* SnBe₃S₂Te₂ (P3m1), under 6 GPa: r2SCAN unit-cell edge length a 3.444 Å, cell length c 14.80 Å, density 5.079 g/cc, mean nearest-neighbour (NN) spacing 2.209 Å, ⟨d_NN⟩ (Be site, 4-fold coordination) 2.186 Å
* ordered Cd₀.₅Zn₀.₅Se₀.₅Te₀.₅ (P3m1), (0001)-plane biaxial strain: -1.5%: HSE06 unit-cell edge length a 4.266 Å, cell length c 14.43 Å, density 5.614 g/cc, mean nearest-neighbour (NN) spacing 2.584 Å, smallest first-neighbour distance of selenium 2.466 Å, largest Se–ligand distance in the first coordination shell 2.641 Å
* CoCrNb (Imma): r2SCAN unit-cell edge length a 4.666 Å, lattice constant b 4.917 Å, cell length c 6.815 Å, density 8.660 g/cc, mean nearest-neighbour (NN) spacing 2.500 Å, smallest first-neighbour distance of chromium 2.333 Å
* ordered Sc₀.₃₇₅In₀.₃₇₅Al₀.₂₅N (P2/m), -2% axial strain in the [010] direction: r2SCAN unit-cell edge length a 5.475 Å, lattice constant b 6.196 Å, cell length c 5.523 Å, density 6.088 g/cc, mean nearest-neighbour (NN) spacing 2.170 Å, smallest first-neighbour distance of aluminum 2.105 Å
* NaAuO2 (C2/m): HSE06 unit-cell edge length a 6.678 Å, lattice constant b 3.003 Å, cell length c 6.193 Å, density 7.680 g/cc, mean nearest-neighbour (NN) spacing 2.109 Å, conventional unit cell angle β 118.7 °
* Si3Ge7 (R3m), -1% biaxial strain in the (0001) plane: r2SCAN unit-cell edge length a 3.920 Å, cell length c 48.64 Å, density 4.562 g/cc, mean nearest-neighbour (NN) spacing 2.404 Å, smallest first-neighbour distance of germanium 2.395 Å, largest Ge–ligand distance in the first coordination shell 2.448 Å
* ordered Hf₀.₅Zr₀.₅TiN (Pm): r2SCAN unit-cell edge length a 5.136 Å, lattice constant b 3.153 Å, cell length c 5.196 Å, density 7.765 g/cc, mean nearest-neighbour (NN) spacing 2.139 Å, conventional unit cell angle β 90.59 °
* HgCs₂GeSe₄ (I4̄2m): r2SCAN unit-cell edge length a 8.634 Å, cell length c 7.130 Å, density 5.342 g/cc, mean nearest-neighbour (NN) spacing 2.728 Å, smallest first-neighbour distance of mercury 2.739 Å, largest Hg–ligand distance in the first coordination shell 2.739 Å
* SnHgAg₂S₂Se₂ (Fmm2), (001)-plane biaxial strain: +2.4%: r2SCAN unit-cell edge length a 8.425 Å, lattice constant b 8.660 Å, cell length c 11.71 Å, density 5.888 g/cc, mean nearest-neighbour (NN) spacing 2.521 Å, smallest first-neighbour distance of mercury 2.652 Å
* InLi₅O₄ (C2/m): r2SCAN unit-cell edge length a 4.679 Å, lattice constant b 9.900 Å, cell length c 4.647 Å, density 3.346 g/cc, mean nearest-neighbour (NN) spacing 1.961 Å, conventional unit cell angle β 100.1 °
* Sn₂Mn₂Y (Fmmm): r2SCAN unit-cell edge length a 6.100 Å, lattice constant b 6.098 Å, cell length c 12.11 Å, density 6.430 g/cc, mean nearest-neighbour (NN) spacing 2.837 Å, mean bond length at the Sn site for 5-fold coordination 2.723 Å
* ordered In₀.₅Al₀.₅N (R3m), (101̄0)-plane biaxial strain: -1.6%: r2SCAN unit-cell edge length a 3.320 Å, cell length c 16.16 Å, density 5.564 g/cc, mean nearest-neighbour (NN) spacing 1.933 Å, smallest first-neighbour distance of nitrogen 1.837 Å, largest N–ligand distance in the first coordination shell 2.157 Å